{"formula": "molybdenum adatom on a free-standing trigonal-prismatic (2H) WS2 monolayer", "xc": "r2SCAN+rVV10", "remark": "the same atoms are lower as another defect; not checked against measurements", "binding energy of the free neutral atom to the sheet (positive if bound) [eV]": 0.82}
{"formula": "Mo(CO)6 on CO-precovered Mo(110) (9.1 CO/nm²)", "case": "A = 1.75 nm²", "xc": "r2SCAN+rVV10//rev-vdW-DF2", "remark": "a rough estimate, and no saddle; the path's top lies elsewhere", "ΔE_pen of the molecule through the layer, relative to the free gas-phase molecule [eV]": -0.09}
{"formula": "gaseous Mo(C2H4)(CO)", "case": "name: carbonyl(ethylene)molybdenum", "xc": "ωB97X-D3(BJ)", "remark": "a ground state's spin is unsure", "shortest Mo–C bond length (central atom to ligand) [angstrom]": 2.117, "largest Mo–C separation between centre and ligand [angstrom]": 2.201, "C-Mo-C2H4 angle [degrees]": 179}
{"formula": "α-quartz SiO2", "case": "complex formed by oxygen-site nitrogen and silicon-site phosphorus, charge-state-specific ground-state geometry", "xc": "DD-r2SCAN", "remark": "not checked against measurements", "Ω_rel for q = +1 with EF at the valence-band maximum [Å^3]": -8.9, "relaxation volume at charge +1, Fermi level at the bottom of the conduction band [Å^3]": 11.8}
{"formula": "oxygen vacancy in amorphous indium–gallium–zinc oxide (In:Ga:Zn atomic ratio 1:1:2)", "case": "N = 162 atoms, sample 6, EF − E_CBM = 0, with respect to ½O2", "xc": "hybrid DFT (HSE06)", "remark": "a learned potential made the glass; not checked against measurements", "ΔEf of the most stable configuration among the sites, q = +2 [eV]": 2.72, "ΔEf of the most stable configuration among the sites, q = 0 [eV]": 2.65}
{"formula": "Mo3Ni2N", "sg": "P4132", "case": "r2SCAN structure", "xc": "r2SCAN with spin–orbit coupling + Boltzmann transport with a constant mean free path", "remark": "the same calculation in r2SCAN missed its lab check; may not be converged", "normal Hall coefficient at 295 K (low field, negative for n-type conduction) [×10⁻¹⁰ m³/C]": 2.53}
{"formula": "InGaZnO4 in a low-density amorphous state at 5.53 g/cm³", "case": "Zn atom (neighbours O at 1.94, 2.04 and 2.06 Å; nearest metal Ga at 2.76 Å; 1.94 Å from the defect) at an O vacancy (charge +1; the missing O was bonded to 1 Ga and 2 Zn; nearest metals Ga at 1.6 Å, Zn at 1.9 Å, Ga at 3.0 Å, Zn at 3.2 Å and Ga at 3.7 Å)", "xc": "LAK on r2SCAN geometries", "remark": "not checked against measurements; a learned potential made the glass; the isotropic part lacks core polarization; this form is never the stable one in HSE06", "isotropic ⁶⁷Zn hyperfine coupling constant [MHz]": 321, "principal value of A(⁶⁷Zn) with the smallest magnitude [MHz]": 310, "intermediate-magnitude principal value of the ⁶⁷Zn hyperfine tensor [MHz]": 311, "principal ⁶⁷Zn HFCC (largest in magnitude) [MHz]": 342}
{"formula": "gaseous TiCp(OH)3⁺", "case": "doublet, cation of: (cyclopentadienyl)trihydroxotitanium", "xc": "ωB97X-D3(BJ)", "lowest Hirshfeld fragment spin population of a hydroxo (OH) ligand": 0.00, "highest sum of Hirshfeld atomic spin populations over one hydroxo ligand": 0.05}
{"formula": "gas-phase dissociative electron attachment e⁻ + MgEtCl → MgEt⁻ + Cl", "xc": "ωB97M-V//ωB97X-D3(BJ)", "remark": "not checked against measurements", "thermodynamic energy threshold E_thr at 0 K [eV]": 4.07}
{"formula": "bond scission of adsorbed SiI3OH that gives SiI3* and OH* on Si-terminated WSi2(112) with the tetragonal crystal structure", "xc": "harmonic transition-state theory on RPBE//rev-vdW-DF2", "remark": "a lower path, on which other bonds change too, may exist; only an estimate, as no saddle converged; further bonds break past the saddle", "lg(k_rev/s⁻¹) at 300 °C, site-normalised, unit coverages": -3.1, "log₁₀ of the surface reaction probability per collision from the gas phase at 300 °C": -11.5}
{"formula": "amorphous Al2O3 with 7.2 OH/nm²", "case": "reaction O-[C4H12NSi]* + Hf(NMe2)4 → O-Hf(NMe2)3* + [C4H12NSi]NMe2 (Hf(NMe2)4 = tetrakis(dimethylamido)hafnium) at a full inhibitor layer of bis(dimethylamino)dimethylsilane (bound by SiMe2(NMe2)2 + H* → SiC4H12N* + C2H7N; 1.8 per nm²), less one molecule per cell,, supercell area of 1.11 nm²", "xc": "ωB97M-V//r2SCAN+rVV10", "remark": "not checked against measurements; one patch of a glass that a learned potential made; the slab has a lower form", "ΔEr for forming the adsorbed products from the non-interacting reactants [eV]": -0.48, "ΔEr for non-interacting reactants going to non-interacting products [eV]": -0.09}
{"formula": "e + GeH2(AsH3) → H + GeH(AsH3)+ + 2e (dissociative ionization, gas phase)", "xc": "B2GP-PLYP-D3(BJ)//ωB97X-D3(BJ)", "remark": "not checked against measurements", "thermodynamic energy threshold E_thr at 0 K [eV]": 9.54}
{"formula": "the aqueous half-reaction [Ru(C2H8N2)(H2O)4]³⁺ + e⁻ ⇌ [Ru(C2H8N2)(H2O)4]²⁺", "case": "ligand, in any protonation state: ethylenediamine", "xc": "ωB97M-V/C-PCM//B3LYP-D4 with no outer waters and a literature proton hydration energy", "remark": "the same calculation in ωB97M-V/SMD missed its lab check", "standard-state reduction potential referenced to SHE [V]": 1.27}
{"formula": "t-phase ZrO2 (P42/nmc) with 6.25% Gd (cation-site basis) and 1.56% compensating O vacancies (O-site basis)", "case": "εxx = εyy = 0% referred to the polar phase's (001) plane, this phase's own lowest-energy orientation, one SQS realization, Zr30Gd2O63", "xc": "r2SCAN+rVV10", "average Born effective charge of Gd [e]": 4.06, "average Born effective charge of Zr [e]": 5.40, "average Born effective charge of O [e]": -2.70}
{"formula": "bare W(110)", "case": "Mo(CO)6 adsorbed on a full inhibitor layer of octylphosphonic acid (bound by OctPO3H2 → PC8H18O3* + ½ H2; 5.4 per nm²), 1.48 nm² cell", "xc": "transition-state theory on rev-vdW-DF2//r2SCAN+rVV10", "remark": "not checked against measurements; with estimated vibrations", "kB T² d ln k_des/dT for molecular desorption at 250 °C [eV]": 0.36, "log10 of the rate coefficient for molecular desorption in s⁻¹ at 150 °C": 12.1, "log10 of the rate coefficient for molecular desorption in s⁻¹ at 250 °C": 13.0}
{"formula": "gas-phase ion-pair formation e⁻ + IrMeCl3 → IrCl3⁻ + CH3⁺ + e⁻", "xc": "PBE0-D3(BJ)//ωB97X-D3(BJ)", "remark": "not checked against measurements; a ground state's spin is unsure", "thermodynamic energy threshold E_thr at 0 K [eV]": 8.98}
{"formula": "zinc-blende GaAs", "case": "complex formed by arsenic-site carbon and a vacant arsenic site, charge-state-specific ground-state geometry", "xc": "hybrid DFT (HSE06)", "(2+/0) level relative to the valence band maximum [eV]": 0.32, "dε(+2/0)/dP, referenced to the VBM [meV/GPa]": -94, "shift per unit pressure of the (+2/0) trap depth measured from the conduction band edge, EC − ET [meV/GPa]": 211}
{"formula": "Ru(0001)-(2×2) with 0.25 ML of O in hcp sites", "case": "Al atom (bonded to 3 C, and to O of the surface) of intact adsorbed AlEt3, θ = 0.99 nm⁻²", "xc": "r2SCAN+rVV10", "d(Al–C) [angstrom]": 2.00, "bond length between adsorbate Al and surface O [angstrom]": 1.87, "vertical distance above the highest heavy atom of the adsorbate-free surface [angstrom]": 1.9}
{"formula": "amorphous InGaZnO_x (In/Ga/Zn molar ratio 4/2/3)", "case": "H atom (of a hydroxyl; nearest O at 0.971 and 2.35 Å; its O has In at 2.30 Å (which has 6 O), In at 2.33 Å (5 O), In at 2.33 Å (5 O)) at interstitial H (charge -1; as a hydroxyl; nearest metals Zn at 2.5 Å, In at 2.7 Å, In at 2.7 Å, In at 2.9 Å and Ga at 3.1 Å)", "xc": "HSE06 on r2SCAN geometries", "remark": "such values missed their lab check, which had only other elements; a learned potential made the glass; it may ionize in a larger cell; metals trap two of the electrons, and in HSE06 such forms are almost never as stable as charge +1", "²H quadrupolar coupling constant (C_Q) [MHz]": 0.287, "EFG asymmetry parameter η": 0.01}
{"formula": "Si0.5Ge0.5(100)(2×1) surface with one hydrogen atom bonded to each end of every dimer", "case": "C atom (in C5H3F6O2; bonded to H and 2 C) of reacted hexafluoroacetylacetone (enol) (turned into C5H3F6O2 (with H from the slab, on Si)), θ = 0.82 nm⁻²", "xc": "r2SCAN ΔSCF on r2SCAN+rVV10 geometries", "remark": "not checked against measurements; one random arrangement of the alloy; other products may be lower", "chemical shift ΔEb of the C 1s binding energy relative to the C site bonded to H and 2 C in gas-phase hfacH [eV]": -2.31, "initial-state part of the C 1s shift (relative to C bonded to H and 2 C in gaseous Hhfac) [eV]": -0.92, "final-state (screening) part of the C 1s shift (relative to C bonded to H and 2 C in gaseous Hhfac) [eV]": -1.39}
{"formula": "gaseous P(OH)⁺", "case": "doublet, cation of: hydroxophosphorus", "xc": "ωB97X-D3(BJ)", "energy of zero-point vibrations [eV]": 0.345}
{"formula": "Ti(CH3)2Cp2 adsorbed on Si-terminated TiSi(210) (axes b < c < a)", "xc": "rev-vdW-DF2", "remark": "this method missed its lab check", "adsorption energy E_ads (negative = bound) [eV]": -1.08, "E_f [reference phases: Ti(s), CH4(g), H2(g)] [eV]": 10.37}
{"formula": "gas-phase dissociation CH2=C=O⁺ → CH2C⁺ + O", "case": "parent molecule: ketene", "xc": "ωB97M-V//ωB97X-D3(BJ)", "remark": "not checked against measurements", "ΔE_diss(0 K) [eV]": 8.94}
{"formula": "defect complex of an oxygen vacancy and an added hydrogen atom near the a-Al2O3/a-In3GaZn2O8 heterointerface", "case": "at a depth of 6.7 Å in amorphous In3GaZn2O8 from interface 2", "xc": "hybrid DFT (HSE06)", "remark": "one site in one model; the defect moves or rebonds away from this site; a lower structure may be missing; the passivant doesn't stay bonded at the defect; includes a wider rearrangement of the stack; not checked against measurements", "ΔE_pass relative to H2 molecules, EF at mid-gap of a-In3GaZn2O8 (negative = exothermic) [eV]": -1.50}
{"formula": "gas-phase ligand exchange RhCp(CO)2 + AlH3 → RhH(CO)2 + AlH2Cp", "xc": "PW6B95-D3(BJ)//ωB97X-D3(BJ)", "remark": "not checked against measurements", "enthalpy of reaction at 298 K [kJ mol⁻¹]": 82.1}
{"formula": "antipolar orthorhombic (Pbca) Hf0.5Zr0.5O2 with Al on 6.25% of cation sites, compensating vacancies on 1.56% and uncompensated vacancies on 3.12% of O sites", "case": "no applied stress, one SQS realization with cell contents Hf15Zr15Al2O61", "xc": "r2SCAN+rVV10", "remark": "not checked against measurements", "relative energy with respect to the ferroelectric Pca2_1 phase [meV per formula unit]": 2.1}
{"formula": "Si-O bond-breaking step in the wet etch of Si(CH3)(OH)2-OSiH3 (low-k organosilicate glass cluster model) by aqueous HF with H3PO4", "case": "extra explicit H2O: 3, etchant: 1 mol/L, preassociated, mechanism: associative", "xc": "ωB97M-V/SMD//B3LYP-D4", "remark": "this method missed its lab check; the change with temperature is unreliable", "overall free-energy barrier ΔG‡ (80 °C, largest climb from the reactants or any earlier minimum) [kJ mol⁻¹]": 83.2, "log10 of the reaction rate per bond in 1/s from the Eyring equation at 80 °C with the preassociated etchant complex at 1 M": 0.6, "overall free-energy barrier ΔG‡ (160 °C, largest climb from the reactants or any earlier minimum) [kJ mol⁻¹]": 101.4, "log10 of the reaction rate per bond in 1/s from the Eyring equation at 160 °C with the preassociated etchant complex at 1 M": 0.7}
{"formula": "clean TiC(100) slab", "case": "surface Ti atom (bonded to 6 C; 2.2 Å below the surface's top heavy atom; one of 13 alike)", "xc": "RPBE ΔSCF on r2SCAN+rVV10 geometries", "remark": "its lab check passed, but had no case like this", "Ti 2p3/2 relative binding energy (substrate line set to zero) [eV]": 0.02}
{"formula": "substitutional N at the O site in a-InGaZnO with In:Ga:Zn = 2:3:1", "case": "O site with Ga–O = 1.98 Å and In–O = 2.14, 2.20, 2.28 Å before defect formation", "xc": "hybrid DFT (HSE06)", "remark": "a learned potential made the glass; not checked against measurements, and a related check on crystals missed; a single hole may be bound too weakly; one site in one model", "correlation energy U [eV]": -1.26}
{"formula": "polar Pca2₁ phase of HfO2 with 18.8 cat.% Y and compensating vacancies on 4.69% of O sites", "case": "σ = 0, Hf26Y6O61 SQS (one configuration), monodomain, direction 1 = longest axis, direction 3 = +P defined from the fluorite structure", "xc": "r2SCAN+rVV10", "remark": "not checked against measurements; the polar phase is strongly distorted", "piezoelectric modulus d33 [pm/V]": -0.9, "piezoelectric modulus d31 [pm/V]": 2.2, "piezoelectric modulus d32 [pm/V]": -0.5, "piezoelectric modulus d15 [pm/V]": 4.5, "piezoelectric modulus d24 [pm/V]": 8.5, "d33,f with in-plane substrate clamping, along c [pm/V]": -0.37}
{"formula": "zinc-blende AlP", "sg": "F-43m", "case": "Mg on Al's site, charge -1", "xc": "DFT-PBEsol", "on-site IFC of Mg (isotropic) [eV/Å²]": 7.5}
{"formula": "gas-phase dissociative electron attachment e⁻ + Al(MeCp) → Al⁻ + MeCp", "xc": "ωB97M-V//ωB97X-D3(BJ)", "remark": "not checked against measurements", "thermodynamic energy threshold E_thr at 0 K [eV]": 3.68}